Calculated properties

HSE06 ΔSCF on r2SCAN+rVV10 geometries run on amine-functionalized monoclinic HfO2(001) bearing 3.8 bridging NH2 and 3.8 bridging OH groups per square nanometer, surface O atom (bonded to 2 Hf, and to Mo of the adsorbate; 0.1 Å below the adsorbate-free surface's top heavy atom) beside intact adsorbed MoF6, areal coverage of 0.95 per square nanometer (remark: its lab check passed, but had no case like this; the surface is metastable, as it has a lower form; at best metastable, as a reacted form is lower; less sure, as electrons probably drifted into a level that the hole pulls down) finished: BE(O 1s) relative to E_vac of the surface prior to adsorption (single-line experimental calibration) = 536.13 eV, O 1s BE shift from the substrate signal = 1.44 eV
HSE06 ΔSCF on r2SCAN+rVV10 geometries run on hydroxylated α-cristobalite SiO2(101) (single silanols, 4.9 OH/nm²), surface O atom (bonded to H and Si, and to Ni of the adsorbate; donating an H bond to O; 0.3 Å below the adsorbate-free surface's top heavy atom) beside the adsorbed product of the step O-Ni(C5H5)* + HCOOH → O-Ni(O2CH)* + CpH (earlier: NiCp2 binds at O-H and loses Cp as CpH), areal coverage of 0.61 per square nanometer (remark: its lab check passed, but had no case like this; the product may have lower forms) finished: BE(O 1s) relative to E_vac of the surface prior to adsorption (single-line experimental calibration) = 539.40 eV, O 1s BE shift from the substrate signal = 1.45 eV
r2SCAN ΔSCF on r2SCAN+rVV10 geometries run on clean (101)-oriented anatase-type TiO2 surface, O atom (bonded to Ru, and to Ti of the surface; one of 2 alike) of intact adsorbed RuO4, areal coverage of 0.86 per square nanometer (remark: its lab check passed, but had no case like this; less sure, as electrons probably drifted into a level that the hole pulls down) finished: BE(O 1s) relative to E_vac of the surface prior to adsorption (single-line experimental calibration) = 538.02 eV, O 1s BE shift from the substrate signal = 2.44 eV, final-state component of the O 1s CLS (referenced to the substrate line) = -0.27 eV